CuZn7 (P-6m2) was studied in r2SCAN meta-GGA, where its 11 component of the elastic stiffness tensor in Voigt notation equals 165 GPa, its 12 component of the elastic stiffness tensor in Voigt notation equals 64.7 GPa, its 13 component of the elastic stiffness tensor in Voigt notation equals 74.4 GPa, its 33 component of the elastic stiffness tensor in Voigt notation equals 203 GPa and its 44 component of the elastic stiffness tensor in Voigt notation equals 75.0 GPa. Within r2SCAN meta-GGA, Nb2Zn3Al3 (Pmmm) is found to have a 44 component of the elastic stiffness tensor in Voigt notation of 94.9 GPa, a 55 component of the elastic stiffness tensor in Voigt notation of 89.6 GPa and a 66 component of the elastic stiffness tensor in Voigt notation of 106 GPa. Within r2SCAN+rVV10, SbSiTe3 (R-3) is found to have a 11 component of the elastic stiffness tensor in Voigt notation of 66.3 GPa, a 12 component of the elastic stiffness tensor in Voigt notation of 21.4 GPa, a 13 component of the elastic stiffness tensor in Voigt notation of 11.9 GPa, a 33 component of the elastic stiffness tensor in Voigt notation of 26.4 GPa, a 44 component of the elastic stiffness tensor in Voigt notation of 10.2 GPa and a 14 component of the elastic stiffness tensor in Voigt notation of -0.1 GPa. Within r2SCAN meta-GGA, CaBi2O4 (Imma) is found to have a 44 component of the elastic stiffness tensor in Voigt notation of 20.0 GPa, a 55 component of the elastic stiffness tensor in Voigt notation of 20.2 GPa and a 66 component of the elastic stiffness tensor in Voigt notation of 28.1 GPa. Within r2SCAN meta-GGA, MgSnF4 (P-1) is found to have a 24 component of the elastic stiffness tensor in Voigt notation of 9.9 GPa, a 25 component of the elastic stiffness tensor in Voigt notation of 6.4 GPa, a 26 component of the elastic stiffness tensor in Voigt notation of 4.6 GPa, a 34 component of the elastic stiffness tensor in Voigt notation of -1.0 GPa, a 35 component of the elastic stiffness tensor in Voigt notation of 15.7 GPa and a 36 component of the elastic stiffness tensor in Voigt notation of 2.0 GPa. Within r2SCAN meta-GGA, Pr4O4Se3 (Amm2) is found to have a 44 component of the elastic stiffness tensor in Voigt notation of 47.4 GPa, a 55 component of the elastic stiffness tensor in Voigt notation of 9.3 GPa and a 66 component of the elastic stiffness tensor in Voigt notation of 49.5 GPa. Within r2SCAN+rVV10, Cu2HgSiTe3S (Cm) is found to have a 44 component of the elastic stiffness tensor in Voigt notation of 33.3 GPa, a 55 component of the elastic stiffness tensor in Voigt notation of 33.3 GPa, a 66 component of the elastic stiffness tensor in Voigt notation of 16.5 GPa, a 15 component of the elastic stiffness tensor in Voigt notation of -0.5 GPa, a 25 component of the elastic stiffness tensor in Voigt notation of -0.6 GPa and a 35 component of the elastic stiffness tensor in Voigt notation of -3.0 GPa. Within r2SCAN+rVV10, Cd4BeSe5 (I-4) is found to have a 11 component of the elastic stiffness tensor in Voigt notation of 78.9 GPa, a 12 component of the elastic stiffness tensor in Voigt notation of 44.4 GPa, a 13 component of the elastic stiffness tensor in Voigt notation of 50.8 GPa, a 33 component of the elastic stiffness tensor in Voigt notation of 76.1 GPa, a 44 component of the elastic stiffness tensor in Voigt notation of 27.3 GPa and a 66 component of the elastic stiffness tensor in Voigt notation of 21.8 GPa. MgZn2O3 (Immm) was studied in r2SCAN meta-GGA, where its 44 component of the elastic stiffness tensor in Voigt notation equals 112 GPa, its 55 component of the elastic stiffness tensor in Voigt notation equals 59.1 GPa and its 66 component of the elastic stiffness tensor in Voigt notation equals 114 GPa. Within r2SCAN meta-GGA, ScMg2TiCu4 (P4/mmm) is found to have a 11 component of the elastic stiffness tensor in Voigt notation of 184 GPa, a 12 component of the elastic stiffness tensor in Voigt notation of 33.5 GPa, a 13 component of the elastic stiffness tensor in Voigt notation of 75.4 GPa, a 33 component of the elastic stiffness tensor in Voigt notation of 145 GPa, a 44 component of the elastic stiffness tensor in Voigt notation of 65.8 GPa and a 66 component of the elastic stiffness tensor in Voigt notation of 27.4 GPa. KPrSiSe4 (P21) was studied in r2SCAN+rVV10, where its 11 component of the elastic stiffness tensor in Voigt notation equals 58.2 GPa, its 12 component of the elastic stiffness tensor in Voigt notation equals 15.1 GPa, its 13 component of the elastic stiffness tensor in Voigt notation equals 13.4 GPa, its 22 component of the elastic stiffness tensor in Voigt notation equals 54.7 GPa, its 23 component of the elastic stiffness tensor in Voigt notation equals 10.3 GPa and its 33 component of the elastic stiffness tensor in Voigt notation equals 37.2 GPa. Within r2SCAN meta-GGA, Cr3Ir5 (Amm2) is found to have a 11 component of the elastic stiffness tensor in Voigt notation of 510 GPa, a 12 component of the elastic stiffness tensor in Voigt notation of 114 GPa, a 13 component of the elastic stiffness tensor in Voigt notation of 131 GPa, a 22 component of the elastic stiffness tensor in Voigt notation of 524 GPa, a 23 component of the elastic stiffness tensor in Voigt notation of 157 GPa and a 33 component of the elastic stiffness tensor in Voigt notation of 514 GPa. InGeTaS5 (P-1) was studied in r2SCAN meta-GGA, where its 45 component of the elastic stiffness tensor in Voigt notation equals 0.3 GPa, its 46 component of the elastic stiffness tensor in Voigt notation equals -5.8 GPa and its 56 component of the elastic stiffness tensor in Voigt notation equals -1.2 GPa. Co3(PO4)2·8H2O (C2/m) was studied in r2SCAN+U+rVV10, where its 44 component of the elastic stiffness tensor in Voigt notation equals 27.4 GPa, its 55 component of the elastic stiffness tensor in Voigt notation equals 48.1 GPa, its 66 component of the elastic stiffness tensor in Voigt notation equals 20.5 GPa, its 15 component of the elastic stiffness tensor in Voigt notation equals 11.4 GPa, its 25 component of the elastic stiffness tensor in Voigt notation equals -1.2 GPa and its 35 component of the elastic stiffness tensor in Voigt notation equals 5.3 GPa. C6H10O (P212121) was studied in r2SCAN+rVV10, where its 11 component of the elastic stiffness tensor in Voigt notation equals 19.7 GPa, its 12 component of the elastic stiffness tensor in Voigt notation equals 5.3 GPa, its 13 component of the elastic stiffness tensor in Voigt notation equals 5.8 GPa, its 22 component of the elastic stiffness tensor in Voigt notation equals 19.8 GPa, its 23 component of the elastic stiffness tensor in Voigt notation equals 11.2 GPa and its 33 component of the elastic stiffness tensor in Voigt notation equals 17.0 GPa. Au2InAsSe4 (P1) was studied in r2SCAN+rVV10, where its 11 component of the elastic stiffness tensor in Voigt notation equals 50.6 GPa, its 12 component of the elastic stiffness tensor in Voigt notation equals 17.0 GPa, its 13 component of the elastic stiffness tensor in Voigt notation equals 28.6 GPa, its 22 component of the elastic stiffness tensor in Voigt notation equals 66.8 GPa, its 23 component of the elastic stiffness tensor in Voigt notation equals 20.0 GPa and its 33 component of the elastic stiffness tensor in Voigt notation equals 29.4 GPa.